Simulation summary

Calculations on a C atom (bonded to 2 H and 2 C; one of 2 alike) of intact adsorbed butanal on dried amorphous SiO2, with strained, exposed Si and 1.4 free OH per nm² (coverage 0.69 per nm²) with r2SCAN ΔSCF on r2SCAN+rVV10 geometries (remark: not checked against measurements; one small patch, and a learned potential made the glass; the surface is metastable, as it has a lower form; at best metastable, as a reacted form is lower) yield a core-level C 1s binding-energy shift (relative to C bonded to 2 H and 2 C in gaseous butanal, 1.50 and 1.52 Å from its heavy neighbours) of 0.77 eV, an initial-state part of the C 1s shift (relative to C bonded to 2 H and 2 C in gaseous butanal, 1.50 and 1.52 Å from its heavy neighbours) of 1.55 eV and a final-state (screening) part of the C 1s shift (relative to C bonded to 2 H and 2 C in gaseous butanal, 1.50 and 1.52 Å from its heavy neighbours) of -0.78 eV.